Task: estimate the DFT (PBEsol) result for orthorhombic K2WBr3Cl3 [Fmm2, #42] (remark: doubtful: it includes the strain energy of another functional's geometry).
Answer: mixing energy relative to K2WCl6 and K2WBr6 in the Fm-3m structure 4.251 meV per atom